formula; symmetry; method; remark; mixing enthalpy with respect to Pna21 AgAlSe₂ and Pna21 AgGaSe₂ [meV atom⁻¹]
Ag₄Al₃GaSe₈; P1; r²SCAN+SOC; doubtful: it includes the strain energy of another functional's geometry; 0.722